According to PBEsol, CdHg3S2TeSe (Imm2) (Imm2 order with 100% unlike pairs) has a formation enthalpy of -0.24 eV atom⁻¹.